formula  space group  system  method  remark  result
Y-substituted wurtzite AlN (16.7% cation-site substitution)  -  (0001) film, -3% biaxial strain, one Al<sub>40</sub>Y<sub>8</sub>N<sub>48</sub> SQS, lowest-barrier unconstrained switching path found, 48 f.u.  HSE06 on r2SCAN+rVV10 geometries  -  calculated band gap E<sub>g</sub> (at the transition state) 4.13 eV
β-Ga<sub>2</sub>O<sub>3</sub>  -  oxygen-site arsenic, charge 0, spin 1/2, on the O site with 3 Ga at a mean 1.91 Å, about Cs symmetry, nucleus: As with 3 Ga at 2.26 to 2.34 Å, part of the defect and with the most spin  PBEsol on HSE06 geometries  this charge is never the stable one; the isotropic part lacks core polarization; in a test radical the isotropic part was over 25% off the all-electron value  A<sub>iso</sub>(⁷⁵As) 241 MHz; axial component T of the As-75 hyperfine tensor (A∥ = a<sub>iso</sub> + 2T) 206 MHz
amorphous organosilicate dielectric (SiCOH) averaging 0.67 methyl groups per silicon atom (simulated as Si<sub>27</sub>C<sub>18</sub>O<sub>45</sub>H<sub>54</sub>)  -  reaction Si-CH3 + CH3OH → Si-OCH3 + CH4 of one molecule with one Si-CH3 bond, transition structure for one typical scissile bond (originally 1.83 Å), attack at Si bearing 3 O and 1 C, leaving-group C attached to 3 H and 1 Si at 109°, 111° and 112° to the intact bond  r2SCAN+rVV10  the glass is a bond-switching model  Bader charge on Si at the site of attack 3.19 e; net Bader charge on the departing C -0.61 e; net Bader charge on the reacting molecule's O -1.32 e; QTAIM charge of the transferred H atom 0.53 e
amorphous SiO<sub>2</sub> surface with OH at an areal density of 4.1 nm⁻²  -  surface O atom (bonded to Si, and to C of the adsorbate; 2.3 Å below the adsorbate-free surface's top heavy atom) beside reacted C2H2 (inserted into a surface Si-O bond), areal coverage of 0.69 per square nanometer  HSE06 ΔSCF on r2SCAN+rVV10 geometries  its lab check passed, but had no case like this; one small patch, and a learned potential made the glass; the surface is metastable, as it has a lower form; other products may be lower  O 1s core-electron binding energy (CEBE) from the adsorbate-free substrate's vacuum level on a scale anchored to one measured line 538.68 eV; XPS chemical shift of O 1s from the substrate component 0.51 eV
conversion of surface-bound cyclo[C(CCH<sub>3</sub>)CHCH(O)CHCH] to cyclo[C(CCH<sub>2</sub>)CHCH(O)CHCH] by O adatoms, with OH* as co-product, on Ru(10-11)  -  -  harmonic transition-state theory on rev-vdW-DF2  this method missed its lab check on barriers  lg(k<sub>f</sub>/s⁻¹) at 200 °C, site-normalised, unit coverages -0.7; lg(k<sub>f</sub>/s⁻¹) at 300 °C, site-normalised, unit coverages 1.6; lg(k<sub>f</sub>/s⁻¹) at 400 °C, site-normalised, unit coverages 3.2; lg(k<sub>rev</sub>/s⁻¹) at 300 °C, site-normalised, unit coverages 3.9
ordered inverse spinel Zn<sub>2</sub>SnO<sub>4</sub>  No. 91  zinc-site erbium, Wyckoff 4c, CN = 4 (O), d<sub>avg</sub> = 1.99 Å, μ<sub>i</sub> = μ<sub>i</sub>(elemental phase)  r2SCAN with HSE06 band edges  the guest's 4f shell is frozen; not checked against measurements  defect formation energy E^f for a mid-gap Fermi level -5.45 eV; q minimizing the formation energy E<sub>f</sub>(q) at E<sub>F</sub> = E<sub>g</sub>/2 above the VBM 1 e
clean NiSi(010) surface (indexed in Pnma with b as the shortest axis)  -  surface Ni atom (bonded to 5 Si, and to Cl of the adsorbate; level with the adsorbate-free surface's top heavy atom) beside intact adsorbed MoCl5, areal coverage of 0.89 per square nanometer  r2SCAN on r2SCAN+rVV10 geometries  the thin slab distorts; the surface is metastable, as it has a lower form; partly dissociated, with a bond stretched by over 18%; at best metastable, as a reacted form is lower  initial-state Bader charge of Ni (no core hole) -0.14 e; Bader atomic charge q(Ni) in the core-hole final state, hole charge counted 0.16 e
diamond cubic Si  -  interstitial zinc atom, charge +1, spin 1/2, about Td symmetry, nucleus: Si with 4 Si at 2.35 to 2.36 Å, 4.83 Å from the atom with the most spin, mean of 4 alike  PBEsol on HSE06 geometries  probably depends on the cell's size  local spin population from Voronoi analysis 0.039 electrons
gaseous NBr2  -  name: nitrogen dibromide  ωB97X-D3(BJ)  -  centre-to-ligand N–Br distance 1.836 Å; Br–N–Br angle 111 degrees
monoclinic InGaZnO<sub>4</sub>  No. 10  gallium-site aluminum adjacent to oxygen-site nitrogen, ordered cation arrangement, most stable geometry at each charge q  DD-r2SCAN  the supercell may bias an open shell's anisotropy; not checked against measurements  biaxial strain coefficient of the formation energy ((001) plane, tensile strain positive) in charge state +2, Fermi energy at the valence-band maximum 115 meV/%; rate of change of formation energy with axial tensile strain, stress applied along [100] only, charge +2, electron chemical potential at the valence band maximum -30 meV/%
gaseous MoFCl2  -  name: dichlorofluoromolybdenum  PBE0-D3(BJ)//ωB97X-D3(BJ)  not checked against measurements  vertical IP 9.39 eV; ionization energy (adiabatic) 9.08 eV; VEA 1.26 eV; EA_ad 2.06 eV; vertical electron detachment energy of the anion 2.88 eV
formation of SiCl<sub>2</sub>* and iPr-AMD* from SiCl<sub>2</sub>N(C(CH<sub>3</sub>)(NCH(CH<sub>3</sub>)<sub>2</sub>))(CH(CH<sub>3</sub>)<sub>2</sub>)* on δ-Ni<sub>2</sub>Si(100) terminated by nickel (unit cell edges b < a < c)  -  iPr-amd: N,N'-diisopropylacetamidinate  harmonic transition-state theory on optB88-vdW//rev-vdW-DF2  the same calculation in rev-vdW-DF2 missed its lab check on barriers  decadic logarithm of the forward rate coefficient in s⁻¹ at 200 °C 6.7; decadic logarithm of the forward rate coefficient in s⁻¹ at 300 °C 7.7; decadic logarithm of the forward rate coefficient in s⁻¹ at 400 °C 8.4; lg(k<sub>rev</sub>/s⁻¹) at 300 °C, site-normalised, unit coverages 6.6
CoSi2  Fm-3m  interstitial Ta  optB86b-vdW on r2SCAN geometries  not checked against measurements  dissolution energy of Ta, referenced to bulk Ta 0.36 eV
BPSG (Si<sub>28</sub>B<sub>6</sub>P<sub>4</sub>O<sub>75</sub> model, Si:B:P = 14:3:2)  -  reaction P=O + HF → P(F)-OH of one molecule with one P=O bond, on average for 3 bonds taken as representative  r2SCAN+rVV10  barely checked against measurements; the glass is a bond-switching model; probably about 0.2 eV too low, to judge by coupled cluster on molecules  E(TS) − E(free molecule) − E(empty glass) 0.29 eV; E<sub>act</sub> with respect to the molecule's most favorable state next to the bond 0.92 eV
Si-doped GaN (P63mc, 2.78% of N sites substituted, 1.2×10²¹ cm⁻³)  -  periodic dopant array, charge state q = 0, cell fixed to the undoped r2SCAN lattice, local symmetry 3m  r²SCAN  not checked against measurements  mean NN distance d<sub>NN</sub> of Si 2.217 Å; shortest distance from Si to an atom in its first coordination shell 2.204 Å; length of the longest bond between silicon and its nearest neighbours 2.221 Å; displacement Δr of Si relative to the host lattice site 0.07 Å; total spin moment per impurity 0.87 Bohr magnetons; mean nearest-neighbour distance at the substitution site in the pristine host 1.948 Å
gas-phase reaction CH3CH2I → C2H5 + I  -  -  RPBE//PBE0-D3(BJ)  -  ΔH<sub>rxn</sub> at 298 K 203.1 kJ/mol
surface reaction Al(N(CH<sub>3</sub>)<sub>2</sub>)(Cp)(ads) → Al(Cp)(ads) + N(CH<sub>3</sub>)<sub>2</sub>(ads) on IrAl(110) with Al/Ir termination  -  -  RPBE//rev-vdW-DF2  the barrier may be far too high, as the path may not begin at the reactant's lowest pose  barrier height from the adsorbed reactant to the transition state 0.95 eV
alpha-quartz GeO<sub>2</sub>  No. 152  germanium-site phosphorus  DD-RSH-CAM  -  nearest-neighbour P–O distance, charge state +1 1.51 Å; off-center distance of the P dopant, charge state +1 0.09 Å; nearest-neighbour P–O distance, charge state -1 1.58 Å; off-center distance of the P dopant, charge state -1 0.10 Å
tetragonal CaCu<sub>4</sub>Al<sub>8</sub>  No. 139  r²SCAN geometry  LAK + Boltzmann transport with a constant mean free path  not checked against measurements  transverse Lorentz-force magnetoresistance Δρ/ρ (mean over three axes, B × MFP = 100 T nm) 3.6 %; transverse Lorentz-force magnetoresistance Δρ/ρ (mean over three axes, B × MFP = 1000 T nm) 86 %; orbital Δρ<sub>∥</sub>/ρ<sub>0</sub> averaged over three axes at Bℓ = 100 T·nm 1.3 %; orbital Δρ<sub>∥</sub>/ρ<sub>0</sub> averaged over three axes at Bℓ = 1000 T·nm 16 %
polar tetragonal (P4mm) BaTiO<sub>3</sub>(001) slab between the (001) faces of two short-circuited platinum electrodes  -  17 cation planes thick, ending in BaO, at -1% biaxial strain, fcc Pt strained to fit the film, abrupt single-domain model, planes counted from the interface that the polarization points away from  r2SCAN+rVV10  not checked against measurements  mean cation Bader charge q<sub>Bader</sub> in cation plane 1 1.51 e; mean cation Bader charge q<sub>Bader</sub> in cation plane 2 2.26 e; mean cation Bader charge q<sub>Bader</sub> in cation plane 3 1.56 e; mean cation Bader charge q<sub>Bader</sub> in cation plane 4 2.28 e; mean cation Bader charge q<sub>Bader</sub> in cation plane 5 1.56 e; mean cation Bader charge q<sub>Bader</sub> in cation plane 6 2.28 e
electron-induced cleavage of a free WO(OH)<sub>2</sub> molecule into neutral WO(OH), the OH⁺ fragment ion and 2 outgoing electrons  -  -  ωB97M-V//ωB97X-D3(BJ)  not checked against measurements  thermodynamic energy threshold E<sub>thr</sub> at 0 K 18.34 eV
orthorhombic PdSi  No. 62  Si excess of 0.2 at.%  PBEsol + dilute-defect thermodynamics  the same calculation in r2SCAN missed its lab check on diffusion in compounds  effective activation energy of Si vacancy diffusion along the c axis at 300 °C (formation + migration) 3.03 eV; Q<sub>eff</sub> (Pd interstitial, ∥ c, 300 °C), formation plus migration 4.46 eV; Q<sub>eff</sub> (Si interstitial, ∥ c, 300 °C), formation plus migration 2.58 eV
hexagonal GaN  -  gallium-site vanadium  DD-RSH-CAM  a further charge may be stable; this method missed its lab check  maximum stable charge state 2 e; lowest value of q among the stable charge states 0.00 e
first-order saddle point on the gas-phase ligand-exchange pathway from TiI4 + SiH2Cl2 to TiHI3 + SiHCl2I  -  reaction path with 2S+1 = 1  ωB97X-D3(BJ)  -  Si-I distance (forming bond) 2.65 Å; Mayer bond index for the forming Si-I bond 0.68